DFT results

crystal  symmetry  functional  result
Mn7SiO12  I41/acd  r2SCAN+U  mh (∥ ab) 36 m₀; effective mass of holes in the c direction 36 m₀
C6H12MnN8O4  P-1  r2SCAN+rVV10  hole mass mh at 12 degrees from [110] 5.7 m₀; hole mass mh at 14 degrees from [1−10] 7.5 m₀
MnMgSiO4  Pnma  r2SCAN+U  mh* (∥ b) 8.7 m₀; effective mass of holes in the c direction 28 m₀; a-axis hole effective mass 47 m₀
cobalt tin fluoride CoSnF4  C2  r2SCAN+U  mh* (∥ b) 3.8 m₀; hole effective mass at 13° from the c* axis 5.1 m₀; hole mass 13° off the a-axis 7.0 m₀
Rb2ZrW3O12  R-3m  DFT-r2SCAN  mh (∥ ab) 4.7 m₀; effective mass of holes in the c direction 1.6 m₀
ordered KBa0.5Ca0.5Sb  Pmc21  r2SCAN+rVV10  effective mass of holes in the c direction 0.56 m₀; a-axis hole effective mass 0.80 m₀; mh* (∥ b) 34 m₀
BiCa2SbO6  P21/m  DFT-r2SCAN  mh* (∥ b) 0.47 m₀; effective hole mass along a direction tilted 17° from the c axis 1.6 m₀; hole effective mass mh* at 17° from the (100) normal 3.4 m₀
scandium tungsten oxide ScWO4  Cmmm  r2SCAN+U  effective mass of holes in the c direction 0.58 m₀; mh* (∥ b) 8.3 m₀
Sr2Fe2F10·H2O  Cmce  r2SCAN+U  mh* (∥ b) 8.4 m₀; a-axis hole effective mass 25 m₀
CaFe3O(PO4)3  P21/m  r2SCAN+U  mh* (∥ b) 1.2 m₀; hole effective mass mh* at 2° from the (100) normal 30 m₀
C12H10BiBr3N2  P-1  r2SCAN+rVV10  hole mass mh at 15 degrees from [10−1] 2.6 m₀; hole mass mh at 19 degrees from [101] 3.8 m₀; effective hole mass along a direction 12 degrees from the crystallographic b axis 9.2 m₀
cesium lead magnesium chloride CsPbMgCl6  P312  r2SCAN+rVV10  mh (∥ ab) 20 m₀
thallium erbium scandium selenide Tl3ErSc2Se6  C2/m  r2SCAN+rVV10  effective hole mass along the ab-plane normal 0.14 m₀; a-axis hole effective mass 0.50 m₀; mh* (∥ b) 0.50 m₀
BaAs2F8  C2/m  r2SCAN+rVV10  hole mass 11° off the a-axis 3.0 m₀; mh* (∥ b) 4.1 m₀; hole effective mass at 11° from the c* axis 6.5 m₀
SrAl2Te4  Cccm  r2SCAN+rVV10  mh* (∥ b) 0.44 m₀; a-axis hole effective mass 0.83 m₀; effective mass of holes in the c direction 0.86 m₀
CsSbBrF3  P-1  DFT-r2SCAN  hole mass mh at 12 degrees from [110] 2.6 m₀; hole mass 8° off the a-axis 14 m₀